First-principles data

In₃Pt₂IrY₃ (P6̄2m)
functional: r2SCAN
calculated Eg: 0.0 eV